According to HSE06 hybrid DFT, CaSrOTe (No. 186) has a formation energy per atom of -2.12 eV per atom.
At the DFT (PBEsol) level, ordered Mo₁.₅W₀.₅N (No. 25) shows a formation energy per atom of -0.40 eV per atom.
At the DFT-LDA level, RhRuHf₂ (No. 225) (remark: doubtful: it includes the strain energy of another functional's geometry) shows a formation energy per atom of -0.82 eV per atom.
According to vdW-DF3-opt1, ordered Hf₀.₅Zr₀.₅RuSb (No. 115) has a formation energy per atom of -0.53 eV per atom.
At the PET-OMAD-S (machine-learned potential) level, ordered Ti₀.₅Zr₀.₅WN₂ (No. 38) shows a formation energy per atom of -1.15 eV per atom.
At the vdW-DF-cx level, TaZr3Ti2N6 (P-3m1) (remark: doubtful: it includes the strain energy of another functional's geometry) shows a formation energy per atom of -2.04 eV per atom.
At the PET-OMat-S+D3(BJ) (machine-learned potential) level, IrKSe₂ (No. 166) shows a formation energy per atom of -0.64 eV per atom.
At the PET-OMAD-S (machine-learned potential) level, LaKSeTe (No. 160) shows a formation energy per atom of -1.52 eV per atom.
According to r2SCAN meta-GGA, CaLiP (No. 194) has a formation energy per atom of -1.18 eV per atom.
According to rVV10, SnKClI₂ (No. 11) has a formation energy per atom of -1.39 eV per atom.
At the HSE06 hybrid DFT level, BaPtSe6 (P-1) shows a formation energy per atom of -0.67 eV per atom.
At the SevenNet-0 (machine-learned potential) level, ordered K₀.₅Na₀.₅CaFBr₂ (No. 38) shows a formation energy per atom of -2.48 eV per atom.
According to HSE06+D3(BJ), GaAlTe2Se (Cmc21) has a formation energy per atom of -0.56 eV per atom.
At the PET-OMat-S (machine-learned potential) level, PbV₅ (No. 65) shows a formation energy per atom of 0.17 eV per atom.
At the HSE06 hybrid DFT level, Sc2S3 (C2/c) shows a formation energy per atom of -2.15 eV per atom. In the lab, Sc2S3 (Fddd) shows a formation enthalpy of -2.4284 eV/atom (298 K).
According to MACE-MPA-0 (machine-learned potential), ordered Cd₀.₂₅Hg₀.₅Zn₀.₂₅Te (No. 82) has a formation energy per atom of -0.34 eV per atom.